PBE gives hcp Ir (space group P6₃/mmc, no. 194) (-2% biaxial strain in the (0001) plane) a lowest optical phonon at the zone centre (negative if imaginary) of 116.4 cm⁻¹.

PBEsol predicts that Co2NiCu (space group Pmm2) (-2.4% biaxial strain in the (001) plane) has a lattice constant a of 2.402 Å, a lattice constant b of 3.962 Å, a lattice constant c of 4.350 Å, a density of 9.631 g/cm³, a mean distance to the nearest neighbour of 2.402 Å and a shortest distance from Ni to its first shell of neighbours of 2.402 Å.

PBEsol predicts that trigonal GeSi₂C₂Sn (space group P3m1, no. 156) has a density of states within about 0.2 eV of the Fermi level of 0.139 states/eV per atom.

PBEsol predicts that B4 MgSe (+3.6% shear strain between [0001] and [11-20]) has a lowest optical phonon at the zone centre (negative if imaginary) of 53.83 cm⁻¹, a mean electronic relative permittivity of 4.732 and a long-wavelength refractive index (mean over directions) of 2.175. Experimentally, unstrained MgSe (phase not stated) has a refractive index of 2.44 (at 589 nm). Experimentally, unstrained MgSe (rock-salt, Fm-3m) has an electronic permittivity of 5.95.